Simulation summary

r²SCAN gives HfGa [I41/amd] a resistivity times mean free path along worst axis of 40.5 ×10⁻¹⁶ Ω m². r²SCAN predicts that CaSc3Ag4 [P4/mmm] has a resistivity times mean free path along worst axis of 11.3 ×10⁻¹⁶ Ω m². r²SCAN predicts that Ba2Sr2Zn3 [R-3m] has a resistivity times mean free path along worst axis of 25.1 ×10⁻¹⁶ Ω m² and a spin polarisation of current of -1 %. r²SCAN+U gives MnRhIrO6 [P-31c] a resistivity times mean free path along worst axis of 35.4 ×10⁻¹⁶ Ω m² and a spin polarisation of current of 100 %.